conversion of adsorbed HCOOH and adsorbed oxygen into adsorbed HCOO and adsorbed OH on Mo(111) / optB88-vdW//rev-vdW-DF2 (remark: not checked against measurements) / reaction energy (each species adsorbed separately) -0.50 eV
reaction Al(hfac)* → Al* + hfac* on Rh(211), hfac: hexafluoroacetylacetonate / optB88-vdW//rev-vdW-DF2 (remark: this method puts whole depositions too far uphill) / reaction energy (each species adsorbed separately) 1.15 eV
CH₂CH* dissociation to CH₂C* + H* at the (111) surface of iridium / optB88-vdW//rev-vdW-DF2 (remark: not checked against measurements) / reaction energy (each species adsorbed separately) -0.39 eV
the reaction Al(acac)Cl* → AlCl* + acac* on Al/Sc-terminated Al3Sc(111), acac: acetylacetonate / RPBE//rev-vdW-DF2 (remark: this method puts whole depositions too far uphill) / reaction energy (each species adsorbed separately) 0.06 eV